{"formula": "AlBiBr6", "sg": "P-1, triclinic", "xc": "HSE06 hybrid DFT", "computed Eg [eV]": 3.6}
{"formula": "Ba3ZnNb2O9 (barium zinc niobium oxide)", "sg": "P-3m1, trigonal", "xc": "r2SCAN, averaged at 300 K", "mean hole effective mass mh* [mₑ]": 1.75}
{"formula": "CsGe4Se10H3", "sg": "R3, rhombohedral", "xc": "r2SCAN+rVV10", "crystal density [g/cm³]": 3.62, "ΔE vs. competing phases [meV per atom]": 21, "cohesive energy [eV per atom]": 3.18}
{"formula": "Ga2BeTe4", "sg": "I-4, tetragonal", "xc": "r2SCAN's bands with HSE06's correction to the gap (with spin-orbit coupling)", "computed SOC-corrected band gap [eV]": 1.31}